{"formula": "B2 WMo", "xc": "CHGNet 0.3.0 (machine-learned potential)", "ΔE (vs. Cmm2 phase) [meV per atom]": -11.67}